Calculated properties

crystal & method & result \\
\hline
elementary step Ta(CH3)2Cl2* + * → Ta(CH3)2Cl* + Cl* on TaSi2(10-12) with Si termination & rev-vdW-DF2 & Ta-Cl bond length in the transition state (breaking bond) 3.12 Å; rigid-slab imaginary frequency at the first-order saddle point, given as a positive number 129 cm^-1; q_Bader(ads) at the TS -0.60 e; ΔE_ZPE‡ for the forward reaction -0.03 eV \\
elementary step Al(C2H5)2* + Ta(CH3)3Cl2* → Al(C2H5)2Cl* + Ta(CH3)3Cl* on Al-terminated Al3Ta(110) & rev-vdW-DF2 & Ta-Cl bond length in the transition state (breaking bond) 3.00 Å; Al-Cl bond length in the transition state (forming bond) 3.74 Å; rigid-slab imaginary frequency at the first-order saddle point, given as a positive number 68 cm^-1; q_Bader(ads) at the TS -1.99 e; ΔE_ZPE‡ for the forward reaction 0.05 eV \\